Crystal & Functional & Remark & Al–C bond distance in the adsorbate [angstrom] & Al–H bond distance in the adsorbate [angstrom] \\
\hline
AlH2Cp adsorbed on Al/Ir-terminated IrAl(110) & rev-vdW-DF2 & a bond is so stretched that an adsorbate may be little more than its pieces & 2.18 & 1.59 \\